Simulation summary

RPBE run on single Co adatom at a close-packed step of fcc Co(100) finished: energy at the step's foot relative to the terrace = -0.285 eV